DFT results

SiC (space group P6₃mc, #186), substitutional O on the C site at the C-core 90° Shockley partial in the basal plane, 4H polytype, Burgers vector 1/3⟨1-100⟩, line along ⟨11-20⟩, glide plane (0001), core structure: glide set, with the single-period reconstruction, one defect per 12.3 Å of line
functional: r²SCAN
nearest-neighbor distance of O in bulk, q = +2: 2.00 Å
Löwdin charge of O in the bulk, charge state +2: -0.68 e